DFT results

| crystal | space group | functional | result |
|---|---|---|---|
| monoclinic NaPaGeO₅ | C2/c | r2SCAN | average net Bader charge per Na atom 0.91 e; average net Bader charge per Pa atom 3.04 e; average net Bader charge per Ge atom 2.47 e; average net Bader charge per O atom -1.28 e |
| monoclinic K₃Ca(PO₄)₂ | C2/m | r2SCAN | energy separation between the spin-up and spin-down valence-band maxima 0.08 eV |